{"compound": "K2CeScSe4", "space_group": "P2/m, No. 10", "method": "r2SCAN+rVV10", "electron effective mass along [010] [m_0]": 0.65, "effective electron mass at 5° to the a direction [m_0]": 0.82, "effective mass of electrons at an angle of 5° to the normal of the ab plane [m_0]": 1.3}
{"compound": "CuPt-ordered GaAlAs2", "space_group": "R3m, No. 160", "method": "r²SCAN", "mean Bader basin volume V_Bader of Ga [Å³]": 16.6, "mean Bader basin volume V_Bader of Al [Å³]": 7.4, "mean Bader basin volume V_Bader of As [Å³]": 33.7}
{"compound": "Sc2RhCuGa4", "space_group": "Amm2, No. 38", "method": "r²SCAN", "450 nm reflectance [%]": 48, "550 nm reflectance [%]": 50, "633 nm reflectance [%]": 56, "650 nm reflectance [%]": 56}
{"compound": "La3Ni2Zn7", "space_group": "R-3m, No. 166", "method": "r²SCAN", "mean Bader basin volume V_Bader of La [Å³]": 23.2, "mean Bader basin volume V_Bader of Ni [Å³]": 15.1, "mean Bader basin volume V_Bader of Zn [Å³]": 17.5}
{"compound": "Ti5AgZn4", "space_group": "P4/mmm, No. 123", "method": "r²SCAN", "mean Bader basin volume V_Bader of Ti [Å³]": 12.3, "mean Bader basin volume V_Bader of Ag [Å³]": 21.1, "mean Bader basin volume V_Bader of Zn [Å³]": 18.6}
{"compound": "KZn2TlSb2", "space_group": "P-3m1, No. 164", "method": "r2SCAN+rVV10", "cell volume per atom [Å3/atom]": 29.6}
{"compound": "Ba2GaBi5", "space_group": "I4mm, No. 107", "method": "r2SCAN+rVV10", "unscreened plasma frequency [eV]": 3.48, "√⟨v_F²⟩ [×10⁵ m/s]": 5.83, "electrical resistivity times electron MFP [×10⁻¹⁶ Ω m²]": 27.6, "lowest Drude plasma frequency [eV]": 1.03, "highest plasma frequency ωp in any direction [eV]": 4.19, "figure of merit ρλ along the optimal transport axis [×10⁻¹⁶ Ω m²]": 19.3}
{"compound": "YCu6O8Cl", "space_group": "Fm-3m, No. 225", "method": "r²SCAN", "B0 [GPa]": 157}
{"compound": "NbVW6", "space_group": "Cmmm", "method": "r²SCAN", "NN W–W separation [Å]": 2.71, "shortest V–W bond length [Å]": 2.72, "shortest Nb–W bond length [Å]": 2.74}
{"compound": "Fe4GeAs3", "space_group": "Pm, No. 6", "method": "r²SCAN", "cell volume per atom [Å3/atom]": 14.0}
{"compound": "BaMgFeF7", "space_group": "P2_1/c, No. 14", "method": "r2SCAN+U", "shortest Fe–F bond length [Å]": 1.88, "shortest Mg–F bond length [Å]": 1.90, "shortest Ba–F bond length [Å]": 2.59}
{"compound": "Rb2F13", "space_group": "P-1, No. 2", "method": "r²SCAN", "total magnetic moment per atom [μB/atom]": 0.07}
{"compound": "C6H7N5O4S", "space_group": "P-1, No. 2", "method": "r2SCAN+rVV10", "avg. Bader charge (C) [e]": 0.35, "avg. Bader charge (H) [e]": 0.35, "avg. Bader charge (O) [e]": -1.39, "avg. Bader charge (N) [e]": -0.60, "avg. Bader charge (S) [e]": 4.03}
{"compound": "La3Ge2Si2", "space_group": "C2/m, No. 12", "method": "r²SCAN", "avg. Bader charge (La) [e]": 1.37, "avg. Bader charge (Ge) [e]": -1.32, "avg. Bader charge (Si) [e]": -0.74}
{"compound": "Pd9In2Sb", "space_group": "P4/mmm, No. 123", "method": "r²SCAN", "unscreened plasma frequency [eV]": 3.58, "√⟨v_F²⟩ [×10⁵ m/s]": 3.74, "electrical resistivity times electron MFP [×10⁻¹⁶ Ω m²]": 17.3, "lowest Drude plasma frequency [eV]": 3.31, "highest plasma frequency ωp in any direction [eV]": 3.70, "figure of merit ρλ along the optimal transport axis [×10⁻¹⁶ Ω m²]": 16.8}
{"compound": "SrIr4Ga6", "space_group": "P-6m2, No. 187", "method": "r²SCAN", "CIELAB lightness L*": 81, "a* value": 1, "CIELAB b* (+ yellow, − blue)": 2, "C* value in CIELAB color space": 2}
{"compound": "tungsten bronze Ba3TiNb4O15", "method": "r²SCAN", "shortest Ti–O bond length [Å]": 1.73, "shortest Nb–O bond length [Å]": 1.87, "shortest Ba–O bond length [Å]": 2.75}
{"compound": "TiNb14Mo", "space_group": "Cmmm, No. 65", "method": "r²SCAN", "mean Bader basin volume V_Bader of Ti [Å³]": 11.8, "mean Bader basin volume V_Bader of Nb [Å³]": 18.0, "mean Bader basin volume V_Bader of Mo [Å³]": 20.1}
{"compound": "Pt8Ga2Ge", "space_group": "C2/m, No. 12", "method": "r²SCAN", "CIELAB lightness L*": 80, "a* value": 1, "CIELAB b* (+ yellow, − blue)": 3, "C* value in CIELAB color space": 4}
{"compound": "MgPd7As2Te2", "space_group": "I4/mmm, No. 139", "method": "r²SCAN", "avg. Bader charge (Mg) [e]": 1.62, "avg. Bader charge (Pd) [e]": -0.31, "avg. Bader charge (As) [e]": 0.18, "avg. Bader charge (Te) [e]": 0.11}
{"compound": "K2SeBr4", "space_group": "I4/mmm, No. 139", "method": "r2SCAN+rVV10 shifted to the HSE06 gap", "zero-frequency electronic refractive index": 2.02, "high-frequency dielectric constant": 4.06, "refractive index n (λ = 589 nm)": 2.13, "Δn(λ → ∞)": 0.546, "birefringence (λ = 589 nm)": 0.675, "Abbe number Vd": 11}
{"compound": "Pd5AgSb", "space_group": "P4/mmm", "method": "r²SCAN", "avg. Bader charge (Pd) [e]": -0.18, "avg. Bader charge (Ag) [e]": 0.15, "avg. Bader charge (Sb) [e]": 0.73}
{"compound": "Ba6RhPt2Au", "space_group": "R3, No. 146", "method": "r²SCAN", "(ρλ)_max (worst transport axis) [×10⁻¹⁶ Ω m²]": 49.8, "spin polarization of the current [%]": -18}
{"compound": "TaAg2Au8", "space_group": "Immm", "method": "r²SCAN", "tantalum 5d density of states at the Fermi energy per eV per tantalum atom": 1.53, "silver 4d density of states at the Fermi energy per eV per silver atom": 0.043, "gold 5d density of states at the Fermi energy per eV per gold atom": 0.10}
{"compound": "RaPa2S6", "space_group": "P-31m, No. 162", "method": "r2SCAN+rVV10", "mean Bader basin volume V_Bader of Ra [Å³]": 33.2, "mean Bader basin volume V_Bader of Pa [Å³]": 18.8, "mean Bader basin volume V_Bader of S [Å³]": 34.4}
{"compound": "ZrGe", "space_group": "Pnma", "method": "r²SCAN", "unscreened Drude plasma energy [eV]": 2.49, "minimum unscreened ħω_p over polarizations [eV]": 2.41, "first (lowest) plasmon energy [eV]": 17.72, "fraction of incident sunlight absorbed by an opaque specimen [%]": 46, "luminous transmittance T_lum for a 10 nm thin film [%]": 27, "bandwidth of hyperbolic dispersion [eV]": 0.00}
{"compound": "ScZrTiIn", "space_group": "P4/nmm, No. 129", "method": "r²SCAN", "elastic tensor component C11 [GPa]": 120, "elastic tensor component C12 [GPa]": 74.7, "elastic tensor component C13 [GPa]": 60.4, "elastic tensor component C33 [GPa]": 120, "elastic tensor component C44 [GPa]": 47.9, "elastic tensor component C66 [GPa]": 80.9}
{"compound": "GaZrF5", "space_group": "C2/c, No. 15", "method": "r²SCAN", "magnitude of e²qQ/h at the Zr site [MHz]": 59.2, "highest NQR transition frequency for Zr [MHz]": 16.8}
{"compound": "La6CoRu2", "space_group": "P2_1/c, No. 14", "method": "r²SCAN", "ruthenium 4d occupation number per atom": 7.4, "barycentre of the filled part of the Ru 4d band referenced to the Fermi energy [eV]": -2.07}
{"compound": "Ru2MoGa", "space_group": "Fm-3m, No. 225", "method": "r²SCAN", "Re(ε) at 633 nm": 26, "imaginary relative permittivity (2nk) at 633 nm": 31}
{"compound": "TiCoIrPt", "space_group": "Pmmm", "method": "r²SCAN", "unscreened plasma frequency [eV]": 4.28, "√⟨v_F²⟩ [×10⁵ m/s]": 4.87, "electrical resistivity times electron MFP [×10⁻¹⁶ Ω m²]": 13.9, "lowest Drude plasma frequency [eV]": 3.18, "highest plasma frequency ωp in any direction [eV]": 5.25, "figure of merit ρλ along the optimal transport axis [×10⁻¹⁶ Ω m²]": 9.02}
{"compound": "AgPdF4", "space_group": "I4/mcm, No. 140", "method": "HSE", "theoretical band-gap energy [eV]": 0.85}